{"formula": "(100)-oriented monoclinic SrCaBiTaO6 surface", "sg": "No. 4", "xc": "DFT (r2SCAN)", "E_vac − E_VBM [eV]": 5.74}
{"formula": "(100)-oriented orthorhombic Li3NbSe4 surface", "sg": "No. 33", "xc": "r2SCAN+rVV10", "E_vac − E_VBM [eV]": 5.69}
{"formula": "(310)-oriented cubic Tl2MgO4 surface", "sg": "No. 227", "xc": "DFT (r2SCAN)", "E_vac − E_VBM [eV]": 6.17}
{"formula": "(001)-oriented tetragonal NaY2OF5 surface", "sg": "No. 119", "xc": "DFT (r2SCAN)", "E_vac − E_VBM [eV]": 4.95}
{"formula": "TiSi2P4", "sg": "R3m", "case": "(0001) surface", "xc": "DFT (r2SCAN)", "E_vac − E_VBM [eV]": 5.90}
{"formula": "(0001)-oriented trigonal Mg9Hg8Br18 surface", "sg": "No. 162", "xc": "DFT (r2SCAN)", "E_vac − E_VBM [eV]": 4.42}
{"formula": "CaMgHf2N4", "sg": "P2/c", "case": "(121) surface", "xc": "DFT (r2SCAN)", "E_vac − E_VBM [eV]": 3.66}
{"formula": "(010)-oriented monoclinic Pb2AcBr2F5 surface", "sg": "No. 12", "xc": "DFT (r2SCAN)", "E_vac − E_VBM [eV]": 7.46}
{"formula": "wulfenite (PbMoO4)", "sg": "I41/a", "case": "(001) surface", "xc": "r2SCAN+rVV10", "E_vac − E_VBM [eV]": 7.22}
{"formula": "AgTaO3", "sg": "R-3", "case": "(0001) surface", "xc": "DFT (r2SCAN)", "E_vac − E_VBM [eV]": 5.57}
{"formula": "tetragonal La2O3 (lanthanum oxide)", "sg": "No. 115", "case": "(112) facet", "xc": "DFT (r2SCAN)", "E_vac − E_VBM [eV]": 3.98}
{"formula": "(310)-oriented tetragonal NaSr4O4F surface", "sg": "No. 87", "xc": "DFT (r2SCAN)", "E_vac − E_VBM [eV]": 3.66}
{"formula": "(100)-oriented cubic Ag3TaS4 surface", "sg": "No. 215", "xc": "DFT (r2SCAN)", "E_vac − E_VBM [eV]": 4.65}
{"formula": "MgCdTeSe", "sg": "R3m", "case": "(11-20) surface", "xc": "r2SCAN+rVV10", "E_vac − E_VBM [eV]": 5.66}
{"formula": "Cs2Pd3Se4", "sg": "Fmmm", "case": "(001) surface", "xc": "DFT (r2SCAN)", "E_vac − E_VBM [eV]": 3.54}
{"formula": "(102)-oriented tetragonal SrB2C2 surface", "sg": "No. 140", "xc": "DFT (r2SCAN)", "E_vac − E_VBM [eV]": 3.67}
{"formula": "BaHgSe2", "sg": "Pca21", "case": "(010) surface", "xc": "DFT (r2SCAN)", "E_vac − E_VBM [eV]": 6.09}
{"formula": "(01-12)-oriented alpha-gallium fluoride surface", "xc": "r2SCAN+rVV10", "E_vac − E_VBM [eV]": 10.11}
{"formula": "(0001)-oriented rhombohedral K4HgCdTe2 surface", "sg": "No. 166", "xc": "r2SCAN+rVV10", "E_vac − E_VBM [eV]": 3.65}
{"formula": "(110)-oriented orthorhombic Gd3ZrO5N surface", "sg": "No. 36", "xc": "DFT (r2SCAN)", "E_vac − E_VBM [eV]": 4.15}
{"formula": "Hf13N12Te12", "sg": "P2/m", "case": "(001) surface", "xc": "DFT (r2SCAN)", "E_vac − E_VBM [eV]": 3.99}
{"formula": "Rb4Zr5O12", "sg": "R-3", "case": "(0001) surface", "xc": "r2SCAN+rVV10", "E_vac − E_VBM [eV]": 3.97}
{"formula": "(10-1)-oriented monoclinic Y3BiS6 surface", "sg": "No. 11", "xc": "DFT (r2SCAN)", "E_vac − E_VBM [eV]": 5.68}
{"formula": "(112)-oriented CuAu-ordered In0.5Al0.5As surface", "xc": "DFT (r2SCAN)", "E_vac − E_VBM [eV]": 5.39}
{"formula": "zavaritskite (bismuth oxyfluoride)", "sg": "No. 129", "case": "(001) facet", "xc": "r2SCAN+D4", "E_vac − E_VBM [eV]": 6.96}
{"formula": "(110)-oriented tetragonal Ca2ZnN2 surface", "sg": "No. 139", "xc": "DFT (r2SCAN)", "E_vac − E_VBM [eV]": 3.65}
{"formula": "(001)-oriented Ruddlesden-Popper SrLa2Al2O7 surface", "xc": "DFT (r2SCAN)", "E_vac − E_VBM [eV]": 4.26}
{"formula": "Al2Si2O7", "sg": "C2/c", "case": "(110) surface", "xc": "DFT (r2SCAN)", "E_vac − E_VBM [eV]": 8.33}
{"formula": "(001)-oriented monoclinic BaNd2Ir2H12Te surface", "sg": "No. 11", "xc": "DFT (r2SCAN)", "remark": "4f levels left out", "E_vac − E_VBM [eV]": 4.09}
{"formula": "(001)-oriented tetragonal Sr4LaAsSe4 surface", "sg": "No. 139", "xc": "r2SCAN+rVV10", "E_vac − E_VBM [eV]": 3.53}
{"formula": "(0001)-oriented trigonal Ba5O4F2 surface", "sg": "No. 164", "xc": "r2SCAN+rVV10", "E_vac − E_VBM [eV]": 5.34}
{"formula": "(001)-oriented monoclinic Sb2SiO5 surface", "sg": "No. 4", "xc": "DFT (r2SCAN)", "E_vac − E_VBM [eV]": 5.78}